{"formula": "gas-phase dissociative electron attachment e⁻ + ZrCpH3 → ZrH3 + Cp⁻", "xc": "CCSD(T)//ωB97X-D3(BJ)", "remark": "not checked against measurements", "reaction threshold energy from thermochemistry at 0 K [eV]": 3.01}
{"formula": "bare amorphous HfO2", "case": "etch step Br2(g) → Br (on 1 Hf) + Br (on 2 Hf and 1 O) (Br2 breaking its Br-Br bond), 1.19 nm² cell", "xc": "HSE06-D3(BJ)//r2SCAN+rVV10", "remark": "not checked against measurements; a lower path may exist; one patch of a glass that a learned potential made", "Ea from the initial state of the path [eV]": 0.07, "transition state energy with respect to the separated reactants [eV]": -0.99, "Eb,rev [eV]": 0.25, "overall barrier height, max(Ej − Ei) for state j after state i [eV]": 0.07}
{"formula": "amorphous SiO2 with 4.1 Si-CH3 per nm²", "case": "band of the umbrella of CH3 bonded to Si (6 modes per cell), 1.5 nm² cell", "xc": "r2SCAN+rVV10", "remark": "such values missed their lab check in r2SCAN+rVV10; one small patch, and a learned potential made the glass", "position of the band's lowest-lying mode in the harmonic approximation [cm^-1]": 1260, "harmonic frequency ω of the band's highest-frequency mode [cm^-1]": 1287, "harmonic wavenumber ν̃ probed by a surface-normal electric field [cm^-1]": 1283, "harmonic vibrational frequency (E ∥ surface) [cm^-1]": 1273}
{"formula": "anatase TiO2 with 1 Be for Ti and 1 interstitial Be in 16 formula units", "case": "lowest arrangement found, stress-free, space group P1", "xc": "LDA", "remark": "not checked against measurements", "theoretical band gap [eV]": 2.24}
{"formula": "gaseous Ta(NtBu)Cl⁻", "case": "doublet, anion of: (tert-butylimido)chlorotantalum", "xc": "ωB97X-D3(BJ)", "ZPVE [eV]": 3.455}
{"formula": "aqueous one-electron redox couple [VOCl(H2O)4]⁺, H⁺/[VCl(OH)(H2O)4]⁺", "xc": "ωB97M-V/SMD//B3LYP-D4 with 12 explicit outer waters", "remark": "the method's mean absolute error on like measurements is 0.19 V", "standard potential E° vs. SHE [V]": 0.79}
{"formula": "Nb3In", "sg": "Pm-3n, no. 223", "case": "r2SCAN structure", "xc": "LAK", "remark": "the lattice has imaginary phonons at 295 K in one or more functionals", "ρλ at constant λ [×10⁻¹⁶ Ω m²]": 8.84}
{"formula": "gaseous Ag(dmae)", "case": "name: (2-dimethylaminoethoxo)silver", "xc": "ωB97X-D3(BJ)", "internuclear separation R(Ag–O) [angstrom]": 2.103, "internuclear separation R(Ag–N) [angstrom]": 2.384, "∠N–Ag–O [deg]": 84}
{"formula": "reaction BC* → B* + C* on Si-terminated tetragonal MoSi2(112)", "xc": "harmonic transition-state theory on rev-vdW-DF2", "remark": "this method missed its lab check on barriers; the surface itself rearranges; an adsorbed atom has sunk below the surface; the saddle has no imaginary mode on a rigid slab", "300 °C reverse rate constant per site at unit coverages, log10(k/s⁻¹)": 4.3}
{"formula": "aqueous cleavage of the Hf-O bond of Hf(OH)3-OZr(OH)3 (a cluster model of doped or mixed HfO2) by HF with H3O⁺", "case": "3 further explicit waters, etchant at 1 mol/L, its parts already together, a path on which the metal first binds the new group", "xc": "LC-ωPBE-D3(BJ)/SMD//B3LYP-D4", "remark": "this method missed its lab check; includes the metal's uptake of water; the metal may hold too few waters; forms with a further bridge, which can be much lower, were left out", "free energy of the product complex with respect to the isolated reactants at 25 °C [kJ mol⁻¹]": -173.6}
{"formula": "SiHN(C(CH3)(NCH3))(CH3) adsorbed on Ru(10-15)", "xc": "rev-vdW-DF2", "remark": "this method missed its lab check; some starts fell apart, so it may be short-lived", "formation energy referenced to gas-phase CH4, NH3, SiH4 and H2 [eV]": -0.04}
{"formula": "sapphire (Al2O3)", "case": "S replacing O, net spin 1 μB at charge +3 and 0 μB at charge +2, in a metastable form at charge +2", "xc": "r²SCAN", "remark": "it has rearranged away from the named sites; one charge is never the lowest (negative U); such values missed their lab check", "structural relaxation energy of the q = +3 state from the atomic positions of the q = +2 state [eV]": 1.50, "structural relaxation energy of the q = +2 state from the atomic positions of the q = +3 state [eV]": 2.71}
{"formula": "[Cu(C2H3O2)(H2O)5]⁺ in aqueous solution", "case": "octahedral, doublet, ligand bound by 1 carboxyl O; ligand, in any protonation state: acetate", "xc": "ωB97M-V/SMD//B3LYP-D4 with no outer waters", "Wiberg bond order of the Cu–O(carboxyl) bond": 0.26, "lowest Wiberg index between copper and an aqua ligand": 0.06, "maximum Cu–OH₂ Wiberg bond index": 0.19}
{"formula": "pristine, atomically flat bcc Mo(411)", "case": "primitive surface cell", "xc": "r²SCAN", "remark": "not checked against measurements", "fraction of electron reflection that is interband": 0.41}
{"formula": "O2 adsorbed on the Ir(111) surface with 3.1 preadsorbed acetylacetonate ligands per nm²", "case": "1.61 nm² cell, acac: acetylacetonate", "xc": "rev-vdW-DF2", "remark": "the layer rearranges into a lower form than its reference; an adsorbed state may be short-lived; the layer has a lower arrangement that the search missed; the search may have missed a lower arrangement of the layer", "net charge of the adsorbed species by Bader analysis [e]": -0.80, "Δφ on adsorption [eV]": 0.10, "highest adsorbate normal-mode frequency (harmonic approximation) [cm^-1]": 616}
{"formula": "Hf-doped ZnO (P63mc, 2.08% of Zn sites substituted, 8.8×10²⁰ cm⁻³)", "case": "periodic array of neutral dopants, at the undoped r2SCAN lattice, no spin-orbit coupling", "xc": "HSE06 on r2SCAN geometries", "remark": "this method missed its lab check", "BM shift (undoped host, RBA, same electron density n) [eV]": 1.632, "optical effective mass m*_opt from rigidly filling the undoped host's conduction band with as many electrons [m₀]": 0.494, "ħω_p (unscreened, undoped host in the RBA, equal electron density) [eV]": 2.22}
{"formula": "interstitial Na in amorphous Si4O5N2", "case": "charge +1, mean over cells", "xc": "r²SCAN", "remark": "not checked against measurements; a learned potential made the glass", "barrier for 10 Å migration out of its deepest site [eV]": 0.90}
{"formula": "Al", "sg": "Fm-3m, no. 225", "case": "under a constant hydrostatic tension of 2 GPa, in tension along [111], other stresses relaxed, stress and strain counted from the hydrostatic state", "xc": "r²SCAN", "remark": "not checked against measurements; approximate; only a few wavevectors were tested", "ideal strength (true stress, limited by phonon instability) [GPa]": 9.94, "tensile engineering strain at first instability [%]": 16.4}
{"formula": "amorphous multicomponent oxide with In, Ga and Zn cations in a mole ratio of 1:1:4", "case": "O atom (neighbours Zn at 1.93 Å (which has 3 O), Zn at 1.94 Å (4 O), Zn at 1.98 Å (4 O), Zn at 2.00 Å (5 O); H at 2.22 Å; 2.22 Å from the defect) at an O vacancy holding two H (charge +1; as two H on metals; the missing O was bonded to 1 In and 3 Zn; nearest metals Zn at 1.8 Å, Zn at 1.9 Å, Zn at 2.1 Å, In at 2.6 Å and Ga at 3.2 Å)", "xc": "r²SCAN", "remark": "a learned potential made the glass; this form is never the stable one in HSE06", "¹⁷O isotropic hfcc [MHz]": -39.0, "smallest-magnitude principal value of the ¹⁷O hyperfine tensor [MHz]": -12.0, "¹⁷O hyperfine principal value (intermediate in magnitude) [MHz]": -12.0, "¹⁷O hyperfine coupling Azz (largest-magnitude principal value) [MHz]": -94.0}
{"formula": "ZnO (space group P63mc) doped with 2.6×10²¹ cm⁻³ Ti (6.25% of the Zn sublattice)", "case": "periodic array of neutral dopants, at the undoped r2SCAN lattice, no spin-orbit coupling", "xc": "LAK on r2SCAN geometries", "remark": "not checked against measurements; dopant states pin the Fermi level, so the carrier count is an estimate", "penetration of the Fermi level into the rigid conduction band of the undoped host filled with as many electrons [eV]": 1.628, "Fermi-level DOS of the undoped crystal in the rigid-band approximation (RBA) at the same electron density n [per eV per cm³]": 3e+21}
{"formula": "am-Ga2O3", "case": "O atom (neighbours Ga at 1.87 Å (which has 4 O), Ga at 1.89 Å (4 O), Ga at 1.90 Å (5 O); 2.65 Å from the defect) at an O vacancy (charge 0; the missing O was bonded to 3 Ga; nearest metals Ga at 1.5 Å, Ga at 1.6 Å, Ga at 2.5 Å, Ga at 3.3 Å and Ga at 3.3 Å)", "xc": "HSE06 ΔSCF on r2SCAN geometries", "remark": "not checked against measurements; a learned potential made the glass", "O 1s binding energy relative to the average for oxygen in the defect-free film [eV]": 0.55}
{"formula": "Cl–K pair (neutral atoms, isolated)", "case": "lowest electronic state found, relative to the separate atoms", "xc": "scalar-relativistic CCSD(T)", "remark": "not checked against measurements", "energy relative to the separated atoms at R = 1.6 Å [eV]": 9.249, "energy relative to the separated atoms at R = 1.8 Å [eV]": 2.474, "energy relative to the separated atoms at R = 2 Å [eV]": -1.240, "energy relative to the separated atoms at R = 2.2 Å [eV]": -3.105}
{"formula": "amorphous In-Zn oxide (In:Zn = 1:3)", "case": "O atom (of a hydroxyl; neighbours Zn at 2.03 Å (which has 4 O), Zn at 2.04 Å (4 O), Zn at 2.09 Å (4 O); H at 1.003 Å; 1.0 Å from the defect) at interstitial H (charge +1; as a hydroxyl; nearest metals Zn at 2.3 Å, Zn at 2.4 Å, Zn at 2.4 Å, Zn at 2.6 Å and Zn at 2.6 Å)", "xc": "r²SCAN", "remark": "such values missed their lab check; a learned potential made the glass", "C_Q (e²qQ/h) of ¹⁷O [MHz]": -3.80, "electric-field-gradient (EFG) asymmetry η": 0.42}
{"formula": "rutile TiO2 with 1 Ti replaced by Al and 1 interstitial hydrogen in a supercell of 8 formula units", "case": "lowest arrangement found, (110) film clamped to the lattice of RuO2, space group P1", "xc": "r2SCAN+rVV10", "remark": "not checked against measurements", "strain energy relative to the unstrained cell [meV per formula unit]": 96.3, "mean biaxial stress (negative if compressive) [GPa]": 5.4, "in-plane epitaxial strain applied through basal lattice constant a (positive for tension) [%]": -2.46, "in-plane lattice-mismatch strain via c (negative if compressive) [%]": 5.56}